DFT results

At the DFT-HSE06 level, interstitial O in amorphous In-Ga-Zn oxide (In:Ga:Zn = 1:2:1) (at a site where it rests at charge 0 as a peroxide ion, with O bonded to Ga at 1.91 Å, Zn at 1.94 Å, and O bonded to Ga at 1.87 Å, Fermi level at the conduction band minimum, against ½O2) (remark: a learned potential made the glass; not checked against measurements, and a related check on crystals missed; one site in one model) shows a defect formation energy, q = 0 of 0.97 eV and a defect formation energy, q = -2 of -1.26 eV. At the optB88-vdW//rev-vdW-DF2 level, CHCHCHCCCO(ads) on Ru(10$\bar{1}$1) (remark: the same calculation in rev-vdW-DF2 missed its lab check) shows a formation energy w.r.t. CH$_4$(g) + H$_2$O(g) + H$_2$(g) of 5.81 eV. According to HSE06 (relaxed in HSE06), interstitial N$_2$ in amorphous In-Ga-O (In:Ga = 1:5) (at a site beside a void where it rests at charge 0 as an N2 molecule, with N bonded to no metal, and N bonded to no metal, Fermi level at the conduction band minimum, against N2 gas) (remark: a learned potential made the glass; not checked against measurements; without dispersion; one site in one model) has a defect formation energy, q = 0 of 1.57 eV. At the rev-vdW-DF2 level, Si-terminated PtSi(011) slab (axes b < a < c) carrying adsorbed SiHCl (remark: this method missed its lab check) shows a formation energy w.r.t. SiH$_4$(g) + HCl(g) + H$_2$(g) of -1.42 eV. According to DFT-r2SCAN, a missing O atom near the interface of Al$_2$O$_3$ on In$_{0.5}$Ga$_{0.5}$As(001) terminated by cations (0.0 Å into the amorphous Al2O3 from interface 2, the lower cation-terminated (001) face of In0.5Ga0.5As against Al2O3, at a site bonded to 1 Al + 1 Ga + 1 In, Fermi level at the VBM of In0.5Ga0.5As, against O2 molecules) (remark: one site in one model; a lower structure may be missing; not checked against measurements) has a formation energy (q = +2) of 1.83 eV. According to rev-vdW-DF2, Rh(C2H4)2Cp adsorbed on Rh(111) precovered with 5.1 H per nm² (1.57 nm² cell) (remark: this method missed its lab check on clean surfaces) has a formation energy (against Rh(C2H4)2Cp(g)) of -1.35 eV and an adsorption energy penalty vs. the clean surface (positive = weaker binding) of 0.05 eV. At the RPBE//rev-vdW-DF2 level, AlH(EtCp) adsorbed on Al/Ir-terminated IrAl(110) (remark: the same calculation in rev-vdW-DF2 missed its lab check) shows a reaction energy of formation from solid aluminum, gaseous CH$_4$ and gaseous H$_2$ of 6.85 eV. At the rev-vdW-DF2 level, Ti(CH3CH(CH3)O)2(NH2) adsorbed on N/Ti-terminated TiN(100) (remark: this method missed its lab check) shows a formation energy w.r.t. Ti(s) + CH$_4$(g) + H$_2$O(g) + NH$_3$(g) + H$_2$(g) of -0.64 eV.